Computed values

vacuum-separated HfO2 (100) slab containing 6 cation planes and constructed from the non-centrosymmetric orthorhombic structure (space group Pca2_1), polar axis along c, 1 NH3 adsorbed on each surface per 25 Å² cell by r²SCAN+rVV10 (remark: not checked against measurements; the bare film is only metastable; sensitive to the arrangement of H) -> ionisation energy minus that of the adsorbate-free film (taken from the bulk valence band edge, mean of both sides) -1.91 eV
hydroxylated α-cristobalite SiO2(101) (single silanols, 4.9 OH/nm²), band of the rock of CH2 bonded to two C (mixed with the C-C stretch of CH2 bonded to two C; the 3rd highest in wavenumber of 5 such; one mode per cell) at the reacting site after the step O-H* + Ir(EtCp)(cod) → O-Ir(cod)* + EtCpH (cod = 1,5-cyclooctadiene), supercell cross-section 1.6 nm² by r²SCAN+rVV10 (remark: such values missed their lab check in r2SCAN+rVV10; the product may have lower forms) -> harmonic frequency 817 1/cm, harmonic wavenumber ν̃ of the deuterated analogue (D instead of H) 701 1/cm